Calculated properties

LDA predicts that the (010) surface of AgAlS2 (Pna21) (11.8 Å film) has an E_vac − E_VBM of 6.30 eV.
HSE12s predicts that a (001) slab of Y2FeC2 (C2/m, No. 12) (t_film = 16.9 Å) (remark: doubtful) has a WF of 2.27 eV.
r2SCAN gives a (11-20) slab of La2FeSnO6 (R-3, No. 148) (t_film = 5.8 Å) (remark: not the ground state) an E_vac − E_VBM of 4.54 eV.
MACE-MPA-0 (machine-learned potential) predicts that ScHfZr5Ti (Amm2, No. 38) has an isotropic shear modulus μ (Hill approximation) of 40.59 GPa, a polycrystalline Young's modulus (Hill) of 106.7 GPa, a highest Gamma-point phonon wavenumber of the calculated cell of 168.1 cm^-1, a mixing energy relative to ScHfZr6 and ScHfTi6 in the Amm2 structure of 15.25 meV atom⁻¹, a Poisson's ratio ν_H in the Hill approximation of 0.314 and a v_L (polycrystal) of 4.716 km s⁻¹.
r2SCAN gives neutral antisite As on the Al sublattice (As_{Al}) in In3AlAs4 (I-42m, No. 121) (supercell size: 40 atoms) an average outward relaxation of the first-neighbor shell around the defect of 0.130 angstrom and a maximum host-atom displacement of 0.130 angstrom.
HISS predicts that CsGaBiH (P3m1, No. 156) has a calculated band gap E_g of 0.58 eV.
LDA predicts that a (11-20) slab of C40 TaSi2 (t_film = 5.6 Å) has a mean density of states in a window of roughly ±0.2 eV centred on E_F of 0.594 states/eV per atom.
HSE06 gives a (11-20) slab of MgNi4P2 (R-3m, No. 166) (t_film = 5.6 Å) a WF of 4.56 eV.